{"compound": "GaHf2C", "space_group": "P63/mmc", "method": "r²SCAN", "phonon-limited electrical resistivity at 300 K in the lowest-resistivity direction [uOhm cm]": 14.07, "electrical resistivity anisotropy ratio (max/min)": 5.25, "ρph(77 K) from Ziman's formula with r2SCAN [uOhm cm]": 3.36, "r2SCAN relative temperature coefficient of the electron-phonon resistivity, d(ln ρ)/dT, at 300 K [% per K]": 0.371, "electron transport lifetime τtr at 300 K (Drude model, r2SCAN) [fs]": 13.9, "unscreened plasma frequency ωp from the r²SCAN functional [eV]": 4.27}
{"compound": "MnZnS2", "space_group": "P-4m2", "method": "r2SCAN+rVV10", "shear elastic modulus [GPa]": 25, "Young's modulus of elasticity [GPa]": 66}
{"compound": "InZn2PS2", "space_group": "Pca21", "method": "r2SCAN+rVV10", "ρ [g/cm^3]": 4.42, "formation energy ΔEcp relative to the most competing phases [meV atom⁻¹]": 37, "cohesive energy of the solid [eV per atom]": 3.35}
{"compound": "TiO2", "space_group": "Pnma", "system": "temperature: 300", "method": "Boltzmann equation in PET-MAD, on a structure that the potential relaxed and DFT didn't", "relative weight of the Wigner coherence term in κ_lat at 300 K (BTE with an ML interatomic potential) [%]": 11.27, "MLIP-BTE ratio of four-phonon to total scattering for heat-conducting modes at T = 300 K [%]": 12.1, "mean free path above which phonons carry half of the heat at 300 K (Boltzmann transport, machine-learned potential) [nm]": 13.2, "κph(300 K) along a from Boltzmann transport with a machine-learned force field [W m⁻¹ K⁻¹]": 4.42, "MLIP-based phonon thermal conductivity in the b direction at 300 K from Boltzmann transport theory [W m⁻¹ K⁻¹]": 9.47, "c-axis phonon thermal conductivity κph at T = 300 K (Boltzmann transport equation, MLFF) [W m⁻¹ K⁻¹]": 4.21, "measured": "TiO2 (phase not stated): thermal conductivity 13 W/(m K) (along c, 273 K); TiO2 (rutile, P42/mnm): thermal conductivity 9 W/(m K) (in the basal plane, 273 K)"}
{"compound": "Ga2ZnGeAs4", "space_group": "I-42m", "system": "carriers: both", "method": "PBEsol, with HSE06's band energies", "momentum scattering time of holes [fs]": 130, "thermopower magnitude at a hole density of 10¹⁸ cm⁻³ from the same model [μV/K]": 360, "ρ_acoustic/ρ_total for holes, to the nearest 5% [%]": 15, "density of states effective mass m*d of holes from HSE06 bands [mₑ]": 0.39}
{"compound": "RbRh5S8", "space_group": "C2/m", "method": "r²SCAN", "ρ [g/cm^3]": 5.38, "formation energy ΔEcp relative to the most competing phases [meV atom⁻¹]": 0, "cohesive energy of the solid [eV per atom]": 4.39}
{"compound": "Al7O23P5", "space_group": "P1", "method": "r²SCAN", "shear elastic modulus [GPa]": 29, "Young's modulus of elasticity [GPa]": 71}
{"compound": "Sn2AgLiSi3As6", "space_group": "I222", "system": "temperature: 300, bands: hse06, carriers: holes, doping: 19", "method": "r2SCAN's bands fitted to HSE06's (with spin-orbit coupling)", "SOC-included HSE06 gap of the input bands [eV]": 0.81}
{"compound": "Zn7HgSe4S4", "space_group": "P-42m", "system": "wavelength: 405, thickness: 500, diameter: 20, bias: 1.2, gap: HSE06, bands: semilocal", "method": "a photodiode's simulation (drift-diffusion, with HSE06's gap and AMSET on r2SCAN's bands)", "QE at 405 nm [%]": 98, "saturation photocurrent per unit area [A/cm²]": 7012.3}
{"compound": "Zr3Pt3Sb4", "space_group": "I-43d", "method": "r²SCAN", "heat of formation [eV per atom]": -0.91}
{"compound": "ZrBr2", "space_group": "R-3m", "system": "(0001) face", "method": "r2SCAN+rVV10", "surface energy per unit area [J/m2]": 0.14}
{"compound": "Cs6PdH2", "space_group": "P-3m1", "method": "r2SCAN+rVV10", "heat of formation [eV per atom]": -0.15}
{"compound": "GeSi2N2", "space_group": "Cmc21", "system": "temperature: 300", "method": "Boltzmann equation in PET-MAD, on a structure that the potential relaxed and DFT didn't", "relative weight of the Wigner coherence term in κ_lat at 300 K (BTE with an ML interatomic potential) [%]": 1.00, "MLIP-BTE ratio of four-phonon to total scattering for heat-conducting modes at T = 300 K [%]": 5.0, "mean free path above which phonons carry half of the heat at 300 K (Boltzmann transport, machine-learned potential) [nm]": 127.3, "κph(300 K) along a from Boltzmann transport with a machine-learned force field [W m⁻¹ K⁻¹]": 23.60, "MLIP-based phonon thermal conductivity in the b direction at 300 K from Boltzmann transport theory [W m⁻¹ K⁻¹]": 37.67, "c-axis phonon thermal conductivity κph at T = 300 K (Boltzmann transport equation, MLFF) [W m⁻¹ K⁻¹]": 47.22}
{"compound": "Zr5Al3", "space_group": "P-3m1", "system": "spin-orbit: if heavy", "method": "anisotropic Eliashberg theory in r2SCAN", "r2SCAN superconducting critical temperature from the anisotropic Eliashberg equations with any spin–orbit coupling (SOC) correction applied [K]": 1.8}
{"compound": "Cu2ScO4", "space_group": "C2/c", "method": "r2SCAN+U", "ρ [g/cm^3]": 5.66, "formation energy ΔEcp relative to the most competing phases [meV atom⁻¹]": 33}
{"compound": "GaSr11Sb9", "space_group": "Iba2", "system": "temperature: 300", "method": "r2SCAN+rVV10", "four-phonon (4ph) share of scattering among the phonons responsible for heat transport at 300 K from the Peierls–Boltzmann equation in r2SCAN [%]": 8.4, "phonon MFP at 50% of cumulative κL at 300 K from the Boltzmann transport equation with r2SCAN [nm]": 23.8}
{"compound": "K2Cu2Se3O9", "space_group": "P21/c", "system": "temperature: 300", "method": "r2SCAN+U", "Γ_4ph/Γ_total of heat-carrying phonons at 300 K (r2SCAN+U, BTE) [%]": 16.0, "mean free path at which the normalized cumulative κph reaches 0.5 at 300 K in r²SCAN+U BTE calculations [nm]": 10.1}
{"compound": "Tm4S3", "space_group": "R-3m", "method": "GGA-PBEsol", "B0 [GPa]": 91}
{"compound": "Ta3TiC2N2", "space_group": "R-3m", "method": "r²SCAN", "volume per atom [Å^3/atom]": 10.6}
{"compound": "TaAlMg2O6", "space_group": "R3", "system": "temperature: 300", "method": "HSE06", "lattice thermal conductivity along the most conductive direction at 300 K from the Boltzmann transport equation with HSE06 [W m⁻¹ K⁻¹]": 8.70, "isotopically pure mean κL at 300 K (HSE06, BTE) [W m⁻¹ K⁻¹]": 8.63, "4-phonon scattering normalised by total scattering for heat-transporting modes at 300 K (phonon Boltzmann equation, HSE06 hybrid DFT) [%]": 3.1, "phonon mean free path at 50% cumulative lattice thermal conductivity at 300 K (BTE, HSE06) [nm]": 70.8, "aa component of the lattice thermal conductivity tensor at 300 K (phonon Boltzmann equation, DFT-HSE06) [W m⁻¹ K⁻¹]": 8.53, "lattice thermal conductivity κb at 300 K from HSE06 BTE calculations [W m⁻¹ K⁻¹]": 8.53}
{"compound": "WYBaRbO6", "space_group": "P4/nmm", "method": "r²SCAN", "magnetic moment per atom [μ_B/atom]": 0.00}
{"compound": "Al2S3", "space_group": "I41/amd", "method": "r²SCAN", "shear elastic modulus [GPa]": 45, "Young's modulus of elasticity [GPa]": 113}
{"compound": "InAuNb8", "space_group": "Cmmm", "method": "r²SCAN", "ρ [g/cm^3]": 9.58, "formation energy ΔEcp relative to the most competing phases [meV atom⁻¹]": 72, "cohesive energy of the solid [eV per atom]": 5.75, "DOS at the Fermi level [per eV per atom]": 1.04}
{"compound": "SnP2O7", "space_group": "P63/m", "method": "HSE06", "heat of formation [eV per atom]": -2.15}
{"compound": "RbLuF4", "space_group": "P21/c", "method": "r2SCAN, of the electrons alone, at long wavelengths", "birefringence": 0.021, "refractive index (RI)": 1.472}
{"compound": "CuMg5O6", "space_group": "C2/m", "method": "r2SCAN+U", "ρ [g/cm^3]": 4.16, "formation energy ΔEcp relative to the most competing phases [meV atom⁻¹]": 24}
{"compound": "Mo2BaO4", "space_group": "Pnma", "method": "r2SCAN+U", "ρ [g/cm^3]": 6.89, "formation energy ΔEcp relative to the most competing phases [meV atom⁻¹]": 81}
{"compound": "Hf3Se4", "space_group": "P63/m", "method": "r²SCAN", "B0 [GPa]": 68}
{"compound": "bcc SF6", "space_group": "Im-3m", "method": "rev-vdW-DF2", "heat of formation [eV per atom]": -1.78}
{"compound": "Sc2SiBSe", "space_group": "P-6m2", "method": "r²SCAN", "ρ [g/cm^3]": 4.37, "cohesive energy of the solid [eV per atom]": 5.46, "DOS at the Fermi level [per eV per atom]": 0.331}
{"compound": "NbTaAg2O6", "space_group": "R3", "system": "(10-11) face", "method": "r²SCAN", "surface energy per unit area [J/m2]": 1.06}
{"compound": "VTl5O5", "space_group": "P1", "system": "no spin", "method": "r2SCAN+rVV10", "volume per atom [Å^3/atom]": 20.2}